Simulation summary

r²SCAN gives PbSn2ZnTe4 (lead tin zinc telluride) [P4mm, No. 99] (at 4 GPa) a change in volume of -8.301 %.
r2SCAN+D3(BJ) gives SnPt2Se6 (tin platinum selenide) [C2/m, No. 12] (+1% uniaxial strain along [010]) a longest distance from Pt to its first shell of neighbours of 2.525 Å and a mean transverse strain of -0.320 %.
PET-MAD-S 1.6 (machine-learned potential) gives Mg2Hg2S3Te [R3m, No. 160] a lowest optical phonon at the zone centre (negative if imaginary) of 21.46 cm⁻¹.
HSE06 predicts that Li5NCl2 [Immm] has a density of 1.623 g/cm³, a mean distance to the nearest neighbour of 2.059 Å, a lattice constant a of 3.777 Å, a lattice constant b of 5.707 Å, a lattice constant c of 11.35 Å and a mean distance from the Cl site to its 6 nearest neighbours of 2.547 Å.
PBEsol gives MnFeHfGa2 intermetallic [I-4m2, No. 119] (remark: doubtful) a magnetocrystalline anisotropy (positive for an easy axis) of 0.332 meV/atom and a magnetocrystalline anisotropy per volume (positive for an easy axis) of 3.610 MJ/m³.
TASK gives C14H20CuF12N2O2 [P2/c, No. 13] (at 1.5 GPa) a net magnetic moment of 0.02 μB/atom.
PBEsol gives AgCu4CoSn2 intermetallic [Pmm2, No. 25] (+2% biaxial strain in the (010) plane, other dimensions held) (remark: doubtful) a density of states within about 0.2 eV of the Fermi level of 0.570 states/eV per atom, a spin polarisation near the Fermi level of -31.28 %, a largest spin moment on one atom of 0.726 μB and an energy relative to the unstrained cell of 9.598 meV/atom.
HSE06 predicts that Hf2Co2Pt intermetallic [P4/mbm, No. 127] has a density of states within about 0.2 eV of the Fermi level of 0.419 states/eV per atom, a spin polarisation near the Fermi level of 4.97 % and a largest spin moment on one atom of 1.478 μB.
r²SCAN gives LaCuAuGa2 intermetallic [I-4m2, No. 119] a volume of 19.7 Å³/atom.
MGGAC gives δ2-molybdenum mononitride (+1.8% shear strain between [11-20] and [1-100]) a density of states within about 0.2 eV of the Fermi level of 0.464 states/eV per atom and a mean Fermi velocity of 6.970 10⁵ m/s.
HISS gives Y4PdAu2Zn intermetallic [R-3m, No. 166] (-2% uniaxial strain along [11-20]) a calculated band gap of 0.00 eV.
PBEsol gives Ti3CoPt2Si3 (titanium cobalt platinum silicide) [P3m1, No. 156] a formation energy of -0.49 eV/atom.
PBEsol predicts that Cs3NaNb4O12 (cesium sodium niobium oxide) [Im-3m, No. 229] has a mean electron effective mass of 0.38 m_e.
MACE-MPA-0 (machine-learned potential) gives Ti2Ni12Si7 [P-3] (remark: without LO-TO splitting) a highest zone-center phonon frequency of 384 cm-1.
OFR2 predicts that Zr4Cr2IrRh intermetallic [P4/mmm, No. 123] (on the lattice of Nb4Cr2IrRh) has a net magnetic moment of 0.17 μB/atom.
HISS gives Mo2Ag2CoAl3 intermetallic [P4mm, No. 99] a net magnetic moment of 0.52 μB/atom.